{"compound": "tetragonal magnesium platinum silver antimonide (MgPt4AgSb)", "space_group": "P4/mmm", "method": "DFT (PBEsol)", "computed bandgap energy [eV]": 0.00}